Simulation summary

With PET-MAD-S 1.6 (machine-learned potential), we obtain for Hf3TiP5 in Cm a formation energy from the elements of -1.2 eV per atom. Calculations on Hf2TaSe6 in R-3 with MS-B86bl (remark: doubtful: it includes the strain energy of another functional's geometry) yield a formation energy from the elements of -1.1 eV per atom. Calculations on Mo2Ru5 in R-3m with r²SCAN yield a formation energy from the elements of 0.2 eV per atom. With vdW-DF, we obtain for LuFeNO in P4/mmm (remark: doubtful: it includes the strain energy of another functional's geometry) a formation energy from the elements of -1.6 eV per atom. Calculations on TiGe2 in P6222 with r²SCAN yield a formation energy from the elements of -0.4 eV per atom. Calculations on Hf6TiN7 in R-3m with r²SCAN yield a formation energy from the elements of -1.9 eV per atom. Calculations on Ba6Se5 in C2/m with PBEsol yield a formation energy from the elements of -1.8 eV per atom. With PBEsol, we obtain for PdAg5Sn2 in P3m1 a formation energy from the elements of 0.0 eV per atom.